DFT results

Crystal; Theory; Remark; Result
substitutional defect C_Se in an unsupported 1T-SnSe₂ sheet one monolayer thick; hybrid DFT (HSE06); "depends on the cell's size; the same atoms are lower as another defect; not checked against measurements"; formation energy when neutral (from graphite and solid Se) 4.60 eV
substitutional defect As_Se in an unsupported 1T-PtSe₂ sheet one monolayer thick; rev-vdW-DF2; "a lower bound, as the guest's own compounds aren't counted; not checked against measurements"; "formation energy when neutral (Pt-rich, with As from solid As) 0.52 eV; formation energy when neutral (Se-rich, with As from solid As) 0.96 eV"